PBEsol+SOC gives Ni substituting for Ag (site 2 of 2) in Ag2GaBO4 (I-4, no. 82) (25% Ni) a net spin magnetic moment per cell of 1.045 μ_B, a largest local spin magnetic moment μ_spin of 0.987 μ_B and a largest orbital moment magnitude on any atom of 0.218 μ_B.
DFT-r2SCAN gives Ge substituting for P in Na3InP2O8 (C2/m, no. 12) (1 in 8) a net spin magnetic moment per cell of 1 μ_B and a largest local spin magnetic moment μ_spin of 0.658 μ_B.